Simulation summary

| compound | symmetry | method | result |
|---|---|---|---|
| LiBH4 | P42/n | r²SCAN | theoretical E_gap 6.95 eV |
| BaB5O7N | P21 | r²SCAN | formation energy with respect to competing phases 58 meV per atom; cohesive energy of the solid 6.62 eV per atom |
| RbPt2S3 | P-3m1, trigonal | HSEsol | V/N 24.0 Å³/atom |
| SrMnN2 | P4/nmm, tetragonal | r²SCAN | magnetic moment per atom 0.00 μB per atom |
| Mn11CoGe4 | Pmm2, orthorhombic | r²SCAN | E_f -0.13 eV per atom |
| Mg2As2O7 | Fd-3m, cubic | r²SCAN | bulk elastic modulus 207 GPa |
| Sc(AsF6)F2 | P21, monoclinic | r²SCAN+rVV10 | calculated density 3.11 g/cm³; formation energy with respect to competing phases -3 meV per atom; cohesive energy of the solid 4.50 eV per atom |
| Ba3MgO4 | Pmc21, orthorhombic | r²SCAN | E_f -2.74 eV per atom |
| BaFeZnP2 | P4/nmm, tetragonal | r²SCAN | maximum local moment m_max 2.58 Bohr magnetons; net magnetization 0.00 T; absolute DOS spin polarization at EF 0.00 %; E(lowest non-FM order) − E(FM) -299 meV per magnetic atom |
| LiCuMn3Te4 | Pna21, orthorhombic | HSE06 | theoretical E_gap 1.23 eV |
| pyrite-type MgTe2 | Pa-3 | r²SCAN | calculated density 5.22 g/cm³; formation energy with respect to competing phases -6 meV per atom; cohesive energy of the solid 2.80 eV per atom |
| Mn2CoSi(100) surface | P4/nmm, tetragonal | r²SCAN | vacuum work function 4.44 eV |